Calculated properties

HSE predicts that the (100) surface of Fe3Pt (I4/mmm) (5.5 Å film) (remark: doubtful: the run may have ended in a false, metastable or unconverged electronic or spin state) has a magnetic moment per atom of 2.54 μ_B/atom.

optPBE-vdW predicts that tetragonal V3Mn2Co(1 1 0) surface (P4/mmm, no. 123) (4.0 Å slab) has a magnetic moment per atom of 0.00 μ_B/atom.

N12 predicts that orthorhombic Rh6NiAl5(0 1 0) surface (Cmmm, no. 65) (12.6 Å slab) has a magnetic moment per atom of 0.09 μ_B/atom.

r²SCAN gives rhombohedral PtPdNi2(11-20) surface (R-3m, no. 166) (4.0 Å slab) a magnetic moment per atom of 0.66 μ_B/atom.